Calculated properties

HfPdAu2 [Pmmn], (001) surface, 15.0 Å film
functional: DFT (r2SCAN)
work function: 4.5 eV

WSeTe [Pmmn], sheet, 1 layer
functional: r²SCAN+rVV10
cleavage energy: 0.4 J/m²

CuSn₂ [Pnma, #62], (100) surface, t_film = 8.0 Å
functional: DFT (r2SCAN)
density of states within about 0.2 eV of the Fermi level: 0.446 states/eV per atom

manganese distannide [I4/mcm, #140], Ta_Mn center, substitution level 1/8
functional: BEEF-vdW
remark: doubtful: it includes the strain energy of another functional's geometry
substitution energy: 0.1 eV